1. HfGaGe in Cmcm: r²SCAN mean ε2 over 800–2500 nm (interband only, no Drude term) 25
2. SrPdAu₂Ge in Imm2, No. 44: r²SCAN avg. Bader vol. (Sr) 18.3 Å3, avg. Bader vol. (Pd) 20.5 Å3, avg. Bader vol. (Au) 24.5 Å3, avg. Bader vol. (Ge) 17.3 Å3
3. LaMgAg₄Zn₂ in R3̄m, No. 166: r²SCAN zinc 3d occupation number per atom 10, occupied Zn 3d band center relative to the Fermi level -7.47 eV
4. LiAgPd₂F₈ in Cmmm, No. 65: r²SCAN main component Vzz of the EFG tensor at Li -0.048 ×10²¹ V/m², Li quadrupolar asymmetry parameter ηQ 0.08, Li quadrupolar coupling constant CQ (absolute value) 0.047 MHz, highest Li NQR frequency 0.023 MHz, main component Vzz of the EFG tensor at Ag 1.19 ×10²¹ V/m², Ag quadrupolar asymmetry parameter ηQ 0.64
5. BaSrNi2 in Amm2: r²SCAN main component Vzz of the EFG tensor at Ba -6.56 ×10²¹ V/m², Ba quadrupolar asymmetry parameter ηQ 0.70, Ba quadrupolar coupling constant CQ (absolute value) 37.4 MHz, highest Ba NQR frequency 20.2 MHz, main component Vzz of the EFG tensor at Sr -5.03 ×10²¹ V/m², Sr quadrupolar asymmetry parameter ηQ 0.29
6. Mg₈Pd₂Sn in C2/m, No. 12, recoil-free γ-ray resonance absorption by tin-119: r²SCAN δ(Sn) relative to CaSnO₃ or SnO₂ 2.10 mm/s, quadrupole splitting ΔEQ of Sn -0.62 mm/s, main component Vzz of the EFG tensor at Sn 7.49 ×10²¹ V/m², Sn quadrupolar asymmetry parameter ηQ 0.05
7. Hf₄C₃ in R3̄m, No. 166: r²SCAN real relative permittivity (n² − k²) at 633 nm 6.3, imaginary dielectric function ε2(633 nm) 15
8. SbP₃O₉ in C222₁, No. 20: r²SCAN electron effective mass mn* (density of states) 3.9 m₀, conduction band effective density of states Nc at 300 K 1.9e+20 per cm³, gap to the next-higher conduction band 0.00 eV, valence-band hole effective mass 2.3 m₀, hole DOS effective mass 3.8 m₀, valence band effective density of states Nv at 300 K 1.9e+20 per cm³
9. Rb₄BrClF₂ in Imma, No. 74: r2SCAN+rVV10 me* 0.44 m₀
10. Ca3MgCu3 in Cmcm: r²SCAN ΔHf -0.10 eV per atom
11. Ca₆AuN₃Br₂ in P3̄m1, No. 164: r²SCAN average QTAIM charge of Ca 1.43 e, average QTAIM charge of Au -0.86 e, average QTAIM charge of N -2.02 e, average QTAIM charge of Br -0.84 e
12. Sc2NpO6 in P42/mnm: HSE06 calculated E_gap 3.73 eV
13. WFePt₆ in C2/m, No. 12: r²SCAN absolute local spin moment on Fe including SOC 3.52 Bohr magnetons, net spin magnetisation including spin-orbit coupling 4.23 μB per formula unit
14. Sr₃Au₈Sn₃ in Pnnm, No. 58: r²SCAN modulus of rigidity (G) 22.9 GPa, Young modulus 62.2 GPa, Poisson coefficient 0.36, calculated density 11.2 g cm⁻³, bulk modulus of elasticity 71.9 GPa, elastic anisotropy (universal index) 0.16
15. Rb₃ScSb₂Te₆ in C2/m, No. 12: r2SCAN+rVV10 atomic volume 35.8 Å³ per atom
16. Sc₂Ru₃Ga₃ in Pmmm, No. 47: r²SCAN reflectance at 450 nm 49 %, reflectance at 550 nm 48 %, reflectance at 633 nm 54 %, reflectance at 650 nm 54 %